Computed values

Task: estimate the r²SCAN result for HfTiFe₄ (P3̄m1, No. 164).
Answer: energy of formation -0.23 eV/atom

Task: estimate the r2SCAN+U result for Li₄Cr₂Sn₃V₃O₁₆ (P1, No. 1).
Answer: energy of formation -2.23 eV/atom

Task: estimate the r²SCAN result for Cu₂HfS₃ (P2₁/m, No. 11).
Answer: energy of formation -1.03 eV/atom

Task: estimate the r2SCAN+rVV10 result for Y6RuSb2 (P-62m).
Answer: energy of formation -0.78 eV/atom

Task: estimate the r²SCAN result for TiCu₄In (F4̄3m, No. 216).
Answer: energy of formation -0.09 eV/atom

Task: estimate the r²SCAN result for Co2Rh5Ir3 (C2/m).
Answer: energy of formation 0.02 eV/atom

Q: What does r²SCAN give for ZrPt₂Zn (Pmmn, No. 59)?
A: The energy of formation is -0.98 eV/atom.

Task: estimate the r2SCAN+rVV10 result for K2SrSnTe4 (I-42m).
Answer: energy of formation -1.11 eV/atom

Q: What does r2SCAN+rVV10 give for Cs₃RbBr₄ (Cmmm, No. 65)?
A: The energy of formation is -2.00 eV/atom.

Task: estimate the r²SCAN result for ZrPtSi (Pnma).
Answer: energy of formation -1.24 eV/atom

Task: estimate the r²SCAN result for Mg₃TiO₂(BO₃)₂ (Pmc2₁, No. 26).
Answer: energy of formation -2.98 eV/atom

Q: What does r²SCAN give for CaAuAs (P6₃/mmc, No. 194)?
A: The energy of formation is -0.99 eV/atom.

Task: estimate the r²SCAN result for TlErCr₂O₈ (P3̄m1, No. 164).
Answer: energy of formation -2.23 eV/atom

Q: What does r²SCAN give for Ca₃V₂Cu₂P₄ (P3̄m1, No. 164)?
A: The energy of formation is -0.98 eV/atom.

Q: What does r2SCAN+rVV10 give for Tl₃Y₂PuSe₆ (C2/m, No. 12)?
A: The energy of formation is -1.54 eV/atom.

Q: What does r²SCAN give for Sc₆Ni₂Pt (Immm, No. 71)?
A: The energy of formation is -0.55 eV/atom.